DFT results

r2SCAN+rVV10 run on ordered Ba₀.₂₅Ca₀.₇₅S (P4/mmm) finished: Ba 5p orbital occupancy per atom = 6.0, occupied Ba 5p band centre relative to the VBM = -11.05 eV, S 3p orbital occupancy per atom = 5.4, occupied S 3p band centre relative to the VBM = -1.34 eV
r2SCAN meta-GGA run on CePdAl3 (I4mm) finished: Pd–Al nearest-neighbor distance = 2.45 angstrom, Ce–Al nearest-neighbor distance = 3.19 angstrom
r2SCAN+U run on CuMgMn₃O₈ (C2/m) finished: E_f = -1.8 eV/atom
HSE06 hybrid DFT run on KYCl₄ (P2/c) finished: computed direct band gap = 6.28 eV, computed band gap in the presence of spin-orbit coupling = 6.18 eV
r2SCAN+rVV10 run on C₃H₁₂F₃N (Pnma) finished: C 2p orbital occupancy per atom = 3.2, occupied C 2p band centre relative to the VBM = -2.45 eV, H 1s orbital occupancy per atom = 0.7, occupied H 1s band centre relative to the VBM = -3.94 eV, N 2p orbital occupancy per atom = 3.8, occupied N 2p band centre relative to the VBM = -5.58 eV
r2SCAN meta-GGA run on MgHfZn17 (R3m) finished: reflectance at 450 nm = 69 %, reflectance at 550 nm = 67 %, reflectance at 633 nm = 64 %, reflectance at 650 nm = 63 %
r2SCAN meta-GGA run on Ga₂O₃ (Pbcn) finished: Ga 4s orbital occupancy per atom = 0.5, occupied Ga 4s band centre relative to the VBM = -5.48 eV, Ga 4p orbital occupancy per atom = 0.7, occupied Ga 4p band centre relative to the VBM = -3.37 eV, O 2p orbital occupancy per atom = 4.9, occupied O 2p band centre relative to the VBM = -2.27 eV
r2SCAN+rVV10 run on SnAtBr (Pnma) finished: computed direct band gap = 2.25 eV, computed band gap in the presence of spin-orbit coupling = 1.74 eV, computed smallest direct gap including spin–orbit coupling (SOC) = 1.77 eV
r2SCAN+rVV10 shifted to the HSE06 gap run on Cd₃AsI₂Cl (Pm) finished: long-wavelength limit of the optical refractive index n∞ = 2.34, optical permittivity ε_opt = 5.46, index of refraction n for 589 nm light = 2.59, optical birefringence (λ → ∞) = 0.100, birefringence Δn at 589 nm = 0.189, direct absorption onset at α = 1 μm⁻¹ = 1.85 eV
r2SCAN meta-GGA run on LaTa₂Ru₃ (P4/mmm) finished: DOS(EF) (with SOC) = 0.63 per eV per atom, cohesive energy per atom with spin-orbit coupling (SOC) = 6.58 eV/atom
r2SCAN meta-GGA run on Na₃U₂NpN₆ (C2/m) finished: Np 5f orbital occupancy per atom = 3.8, centre of gravity of the occupied Np 5f states with respect to the Fermi energy = -1.45 eV, N 2p orbital occupancy per atom = 3.8, centre of gravity of the occupied N 2p states with respect to the Fermi energy = -3.08 eV
r2SCAN meta-GGA run on HoIrSn (P6̄2m) finished: E_f = -0.9 eV/atom
r2SCAN meta-GGA run on ZrCuAuAl (P6₃mc) finished: E_f = -0.5 eV/atom
HSE06 hybrid DFT run on ordered Mg₀.₅Hg₀.₅Se (C2/m) finished: computed direct band gap = 2.13 eV, computed band gap in the presence of spin-orbit coupling = 1.68 eV, computed smallest direct gap including spin–orbit coupling (SOC) = 2.10 eV
r2SCAN+U shifted to the HSE06 gap run on Ag₂ZnNiF₆ (P1̄) finished: direct absorption onset at α = 1 μm⁻¹ = 4.51 eV, computed onset energy in excess of the band gap Eg = 0.69 eV, direct absorption onset at α = 10 μm⁻¹ = 6.60 eV, 589 nm absorption coefficient due to k-conserving transitions = 0.00 per μm, ideal solar cell efficiency η (thickness L = 0.5 μm, direct absorption) = 0.0 %
r2SCAN meta-GGA run on Ti₇Pd (I4/mmm) finished: 3d-projected local density of states at the Fermi level per eV per titanium atom = 0.61, 4d-projected local density of states at the Fermi level per eV per palladium atom = 0.19
r2SCAN meta-GGA run on La₃Ir₄P₄ (Immm) finished: DOS(EF) (with SOC) = 0.31 per eV per atom, cohesive energy per atom with spin-orbit coupling (SOC) = 5.83 eV/atom
r2SCAN+U+rVV10 run on NaPbMnCl₆ (C2) finished: EFG Vzz (Na) = 0.31 ×10²¹ V/m², Na quadrupolar asymmetry parameter ηQ = 0.35, magnitude of the Na quadrupole coupling constant = 0.779 MHz, highest ν_NQR(Na) = 0.398 MHz, EFG Vzz (Pb) = 14.5 ×10²¹ V/m², Pb quadrupolar asymmetry parameter ηQ = 0.05
r2SCAN+rVV10 run on Cs2TlInI6 (R-3) finished: average volume per atom = 46 Å3/atom
r2SCAN+rVV10 run on TiTe₃ (Cmcm) finished: interband ε2 at 0.5 eV = 15, interband ε2 at 0.75 eV = 16, interband ε2 at 1 eV = 17, interband ε2 at 1.25 eV = 16, interband ε2 at 1.5 eV = 17, interband ε2 at 2 eV = 14
r2SCAN meta-GGA run on Fr₂Li₂SiO₄ (P1̄) finished: effective hole mass along a direction tilted 15° from the normal to the a–b plane = 3.2 m0, hole effective mass mh* at 18° from [100] = 4.3 m0, mh* (9° from b) = 19 m0
r2SCAN+U run on Tl₂Np₃TeO₁₂ (P1̄) finished: average Bader volume of Tl = 36.2 Å3, average Bader volume of Np = 15.3 Å3, average Bader volume of Te = 8.5 Å3, average Bader volume of O = 16.3 Å3
r2SCAN meta-GGA run on YSc₂Zr (C2/m) finished: elastic tensor component C11 = 95.5 GPa, elastic tensor component C12 = 34.8 GPa, elastic tensor component C13 = 40.5 GPa, elastic tensor component C22 = 109 GPa, elastic tensor component C23 = 18.9 GPa, elastic tensor component C33 = 85.8 GPa
r2SCAN meta-GGA run on Ca₂Pd₆Si (R3̄m) finished: elastic shear modulus = 25.2 GPa, Young modulus = 70.6 GPa, ν = 0.40, density ρ = 7.89 g cm⁻³, bulk modulus of elasticity = 118 GPa, universal anisotropy index (5G_V/GR + KV/KR − 6) = 1.9